r2SCAN+rVV10 gives Cr2TiTe4(001) in #12 (top layer a half layer of Cr, then Te) a surface energy γ̄ (mean of top and bottom surfaces) of 0.94 J m⁻² and a mean tensile surface stress τ (in-plane average) of 0.1 N/m.
r2SCAN+rVV10 with HSE06 band edges predicts that a vacant C site (Vac_{C}) in C16H6O8Pb2 in #12 (4i site at (0.2, 0, 0.66)) (remark: further charges may be stable) has a zero-phonon line energy E_ZPL for capture of a hole by the defect with charge -1 of 2.83 eV, a structural relaxation energy after a defect of charge -1 captures a hole of 1.01 eV, a peak emission energy Eem for hole capture at charge -1 (if radiative) of 1.82 eV and a FWHM at 300 K of the luminescence from hole capture by a centre of charge -1 of 0.66 eV.
r2SCAN with HSE06 band edges gives O incorporated on the N sublattice (O_{N}) in Mg2GaSbN4 in #31 (2a site at x = 0, y = 0.34, z = 0.13, in equilibrium with the competing phases the host would decompose into) (remark: further charges may be stable) an energy of defect formation with the Fermi level at the gap centre of 0.91 eV.
r2SCAN with HSE06 band edges predicts that H at an interstitial site (H_{i}) in olivine-type calcium thiosilicate (growth conditions most conducive to defect formation) has a defect formation energy of the +1 charge state for EF at the valence band edge of -0.34 eV, a defect formation energy of the 0 charge state for EF at the valence band edge of 2.76 eV and a defect formation energy of the -1 charge state for EF at the valence band edge of 4.29 eV.
r2SCAN gives WMo2(111) in #69 (top layer Mo, then W) an outward shift δz of outer Mo atoms with respect to mid-slab of -0.20 angstrom.
r2SCAN gives a neutral vacant Zn site (Vac_{Zn}) in CdZnSi2As4 in #82 (zinc-rich environment) a defect formation enthalpy ΔHf of 2.5 eV.
r2SCAN+U gives a neutral V vacancy in SrV13O18 in P1 (site 1a at 0.92 0.81 0.49, V-rich) a defect formation enthalpy ΔHf of 1.4 eV.
r2SCAN gives Ba3Sr4O7(011) in #71 (top layer a half layer of O, then Sr, O, Sr, O and Ba) a surface formation energy of 0.7 J m⁻².